DFT results

| Crystal | Space group | Case | Theory | Remark | Result |
|---|---|---|---|---|---|
| Ge | - | pair made of H in an interstitial position and a substitutional Si dopant, at the measured lattice, charge -1, atom: Ge with 1 Si at 2.39 Å and 3 Ge at 2.44 to 2.45 Å, 2.4 Å from the defect | HSE06 ΔSCF on r2SCAN geometries | such values missed their lab check; one k-point can split like atoms by about 0.3 eV | core-level Ge 2p binding-energy shift (relative to the perfect crystal) -0.40 eV |
| diamond (C) | - | substitutional Mg dopant, charge state +1, 3 unpaired electrons, free-carrier scattering neglected, defect concentration 1 × 10²⁰ cm⁻³ | r2SCAN + T-matrix and Boltzmann transport | this method missed its lab check on dopants that give free carriers; leaves out scattering by the defect's spin or reorientation | mean phonon-defect scattering rate (4 THz) 1.9 ns⁻¹; mean phonon-defect scattering rate (6 THz) 370 ns⁻¹; mean phonon-defect scattering rate (8 THz) 57 ns⁻¹; mean phonon-defect scattering rate (12 THz) 56 ns⁻¹; mean phonon-defect scattering rate (16 THz) 130 ns⁻¹; mean phonon-defect scattering rate (24 THz) 110 ns⁻¹ |
| surface reaction cyclo[CH(O)CH2CHCHCHCHCH2CH](ads) → cyclo[C(O)CH2CHCHCHCHCH2CH](ads) + H(ads) on Cu(111) | - | - | RPBE//rev-vdW-DF2 | not checked against measurements | reaction energy (each species adsorbed separately) -0.31 eV |
| bixbyite In2O3 | - | Er-for-In substitution, neutral defect on the C2 indium site | PBEsol (partly with r2SCAN force constants) + T-matrix and Boltzmann transport | the same calculation in r2SCAN missed its lab check | lattice thermal conductivity at 300 K (1e17 defects/cm³) 12.8 W/(m K); lattice thermal conductivity at 300 K (1e18 defects/cm³) 12.8 W/(m K); lattice thermal conductivity at 300 K (1e19 defects/cm³) 12.7 W/(m K); lattice thermal conductivity at 300 K (1e20 defects/cm³) 12.2 W/(m K); lattice thermal conductivity at 300 K (1e21 defects/cm³) 9.81 W/(m K) |
| tetragonal (P42/nmc) ZrO2 with Al on 12.5% of the cation sites and F on 6.25% of the anion sites | - | stress-free, one quasi-random Zr28Al4O60F4 cell | LDA | not checked against measurements | shortest edge of the pseudocubic cell 4.991 Å; middle edge of the pseudocubic cell 5.025 Å; longest edge of the pseudocubic cell 5.135 Å |
| 4H-CSi | P63mc | pair made of a P-for-C substitution and an O-for-C substitution, 4H structure, charge state +1, at the carbon site coordinated by 4 silicon atoms at 1.89 Å | r²SCAN | - | Bader charge of Si (one atom 3.3 Å from the defect's centre) 2.20 e; Bader charge of C (one atom 3.3 Å from the defect's centre) -2.71 e; Bader charge of C (one atom 3.4 Å from the defect's centre) -2.70 e; Bader charge of Si (one atom 3.6 Å from the defect's centre) 2.65 e; Bader charge of C (mean over 2 atoms 3.9 Å from the defect's centre) -2.75 e; Bader charge of C (mean over 2 atoms 4.0 Å from the defect's centre) -2.73 e |
| Al(CH3CH(CH2)CH3)F2 adsorbed at the (110) face of Al3Ti with Al termination | - | - | rev-vdW-DF2 | this method missed its lab check | adsorption energy (negative if bound) -1.99 eV; formation energy (against Al(s), CH4(g), HF(g) and H2(g)) -2.12 eV |
| NO(ads) on surface-fluorinated monoclinic-phase HfO2(-111) with 18.3 F per 100 Å² | - | adsorbed without dissociation, 0.76/nm² | rev-vdW-DF2//r2SCAN+rVV10 | not checked against measurements; the surface is metastable, as it has a lower form | adsorption energy (negative if bound) -0.34 eV |
| m-O2Zr | - | C(i) migration, path: the lowest for long-range travel within one plane, charge -2 | r²SCAN | not checked against measurements | migration barrier 1.96 eV; slope of the migration barrier with tensile biaxial strain in the (001) plane -134 meV/%; slope of the migration barrier with tensile strain under uniaxial stress along [100] -49 meV/% |
| the gas-phase reaction [InBr3]2 → 2 InBr3 | - | - | a collision-limit estimate on PBE0-D3(BJ) | not checked against measurements | log10 of an upper bound on the high-pressure rate constant in s⁻¹ (200 °C) 6.3; log10 of an upper bound on the high-pressure rate constant in s⁻¹ (300 °C) 8.5; log10 of an upper bound on the high-pressure rate constant in s⁻¹ (400 °C) 10.0 |
| Si2Ti | Fddd | Ti vacancy defect, a < b < c axis setting | r2SCAN + transition-state theory with r2SCAN vibrations | this method missed its lab check on diffusion in compounds | log10 of the defect's own diffusion coefficient in cm²/s at 300 °C (along b) -33.9 |
| Ta(HBr)(NH)* → Ta(NH)* + HBr* on the N-terminated ε-TaN(10-11) surface | - | - | RPBE//rev-vdW-DF2 | this method puts whole depositions too far uphill | reaction energy (each species adsorbed separately) 0.02 eV |
| gas-phase dissociation Al(nBu)Cl2⁻ → AlCl2⁻ + nBu | - | - | ωB97M-V//ωB97X-D3(BJ) | not checked against measurements | dissociation energy at 0 K 1.77 eV |
| gas-phase dissociation InMeEt → InMe + C2H5 | - | - | CCSD(T)//ωB97X-D3(BJ) | not checked against measurements | bond dissociation energy at 0 K 0.84 eV |
| isolated system of one neutral sulfur atom and one neutral iron atom | - | lowest electronic state found, unrestricted calculation | scalar-relativistic CCSD(T) | unlike r2SCAN's | net number of unpaired spins (1.2 Å apart) 0.00; net number of unpaired spins (1.3 Å apart) 2; net number of unpaired spins (1.4 Å apart) 2 |
| rearranged, initially bare β-Ga2O3(010) with 2.9 O/nm² each replaced by 2 Cl | - | simulation cell with a 1.37 nm² cross-section parallel to the surface | r2SCAN+rVV10 | a rebuilt layer, which a real surface needn't reach | mean Bader charge (added Cl bonded to 2 Ga) -0.58 e; mean Cl-Ga bond length (added Cl bonded to 2 Ga) 2.339 Å |
| an O vacancy near the interface of amorphous Al2O3 on amorphous InGaZnO4 | - | 2.4 Å into the amorphous InGaZnO4 from interface 1, at a site bonded to 2 Ga + 1 Zn | HSE06 | one site in one model; shallow levels aren't counted; a nearby site is lower; a lower state of another sort isn't counted; a lower structure may be missing | stable charge across the gap of amorphous InGaZnO4 2 e |
| a-SiO2 slab with 4.1 surface OH per nm² | - | reaction O-[C3H9Si]* + Ru(dmpd)2 → O-Ru(dmpd)* + [C3H9Si]dmpd (Ru(dmpd)2 = bis(2,4-dimethylpentadienyl)ruthenium) at a full inhibitor layer of (dimethylamino)trimethylsilane (bound by SiMe3(NMe2) + H* → SiC3H9* + C2H7N; 2.8 per nm²), cell footprint 1.45 nm² | rev-vdW-DF2//r2SCAN+rVV10 | not checked against measurements; from a constrained structure, not a true saddle; one patch of a glass that a learned potential made; the slab has a lower form | transition-state energy (relative to the separated reactants) 4.26 eV; activation barrier (from the adsorbed state) 4.79 eV |
| Sn at the Σ3 (111)[1-10] symmetric tilt grain boundary in bcc Mo | - | substituting for Mo, 2.91 solute atoms per nm² | PBEsol + Landauer transport | the same calculation in r2SCAN missed its lab check on pure metals' clean boundaries; may not be converged | specific resistance added to the clean boundary's 0.177 fΩ m²; specific resistance 0.949 fΩ m²; mean electron reflection probability 54.3 %; Landauer conductance per area 0.5722 ×10¹⁵ S/m² |
| amorphous InGaZnO4 of low density (5.53 g/cm³) | - | Ga atom (bonded to 4 O; 3.32 Å from the defect) at an O vacancy (charge 0; the missing O was bonded to 2 In and 1 Ga; nearest metals Ga at 1.2 Å, In at 1.8 Å, In at 2.6 Å, Ga at 3.3 Å and Zn at 3.6 Å) | HSE06 on r2SCAN geometries | such values missed their lab check; a learned potential made the glass | quadrupole coupling C_Q of ⁷¹Ga 12.5 MHz |
| sinoite (N2OSi2) | - | Sb-for-Si substitution, charge -1, atom: Sb with 1 O at 2.07 Å and 3 N at 2.07 to 2.17 Å, part of the defect | PBEsol ΔSCF on r2SCAN geometries | such values missed their lab check, which had only other elements | core-level Sb 3d binding-energy shift (relative to Sb on Si's site at charge +1) -3.42 eV |
| dissociative electron ionisation of an isolated NbOBr3 molecule into NbOBr2⁺, atomic bromine and 2 outgoing electrons | - | - | B2GP-PLYP-D3(BJ)//ωB97X-D3(BJ) | not checked against measurements | thermochemical threshold energy at 0 K 12.28 eV |
| a-SiOCN (11 at.% H, Si40O40N18C10H14 supercell) | - | reaction Si-O + HF → Si-F + H-O of one molecule with one Si-O bond, averaged over 3 representative bonds | r2SCAN on r2SCAN+rVV10 geometries | the same calculation in r2SCAN+rVV10 missed its lab check on reaction energies; the glass is a bond-switching model; at some sites the attacked bond doesn't fully break | reaction energy (from the free gas and the empty glass, negative if favourable) 0.61 eV |
| elementary step Ti(CH3)I3* + H* ⟶ TiI3* + CH4* on Al-terminated γ-phase TiAl(110) | - | - | rev-vdW-DF2 | this method puts whole depositions too far uphill | reaction energy (each species adsorbed separately) 0.06 eV |